Calculations on NaCN2H (Pbcm) with derived from diffusion Monte Carlo on cohesion (with LDA's fixed nodes) and from the RPA on formation and cohesion (on r²SCAN's orbitals) yield a shortfall of the RPA's cohesive energy of 0.22 eV per atom.
With derived from diffusion Monte Carlo on cohesion (with LDA's fixed nodes) and from the RPA on formation and cohesion (on r²SCAN's orbitals), we obtain for Ba2CaB6O12 (R-3) a shortfall of the RPA's cohesive energy of 0.32 eV per atom.
Calculations on PbFCl-type calcium hydride bromide with derived from diffusion Monte Carlo on cohesion (with LDA's fixed nodes) and from the RPA on formation and cohesion (on r²SCAN's orbitals) yield a shortfall of the RPA's cohesive energy of 0.24 eV per atom.
Calculations on (CH6N3)(C3H2O5N5)·H2O (P-1) with derived from diffusion Monte Carlo on cohesion (with LDA's fixed nodes) and from the RPA on formation and cohesion (on r²SCAN's orbitals) yield a shortfall of the RPA's cohesive energy of 0.21 eV per atom.
Calculations on anti-Ruddlesden-Popper Ca4P2O with derived from diffusion Monte Carlo on cohesion (with LDA's fixed nodes) and from the RPA on formation and cohesion (on r²SCAN's orbitals) yield a shortfall of the RPA's cohesive energy of 0.25 eV per atom.
Calculations on rock-salt BaSe (Fm-3m) with derived from diffusion Monte Carlo on cohesion (with LDA's fixed nodes) and from the RPA on formation and cohesion (on r²SCAN's orbitals) yield a shortfall of the RPA's cohesive energy of 0.19 eV per atom.
Calculations on Ca(SCN)2 (C2/c) with derived from diffusion Monte Carlo on cohesion (with LDA's fixed nodes) and from the RPA on formation and cohesion (on r²SCAN's orbitals) yield a shortfall of the RPA's cohesive energy of 0.27 eV per atom.
Calculations on NaAlS2 (I-42d) with derived from diffusion Monte Carlo on cohesion (with LDA's fixed nodes) and from the RPA on formation and cohesion (on r²SCAN's orbitals) yield a shortfall of the RPA's cohesive energy of 0.17 eV per atom.